compound	symmetry	method	remark	result
Rh7Cr3	C2/m, #12	PBEsol+DMFT	not the ground state	largest lasting magnetic moment of any d shell in the paramagnetic regime 2.369 Bohr magnetons; largest instantaneous d-shell magnetic moment 3.036 Bohr magnetons
ordered Ta1.5Nb0.5WCu	Pmm2, #25	PBEsol+DMFT	-	largest lasting magnetic moment of any d shell in the paramagnetic regime 0.127 Bohr magnetons; largest instantaneous d-shell magnetic moment 1.742 Bohr magnetons; quasi-particle mass in units of the bare band mass 1.022